crystal	case	functional	remark	molecular ΔE_ads (negative for binding) [eV]
methylated amorphous SiO2 with 2.8 Si-CH3/nm² and 1.4 OH/nm² (model of SiOCH)	trihydrido(trimethylamine)aluminium adsorbed, 1.45 nm² supercell	HSE06-D3(BJ)//r2SCAN+rVV10	not checked against measurements; one patch of a glass that a learned potential made; the slab may have a lower form	-0.87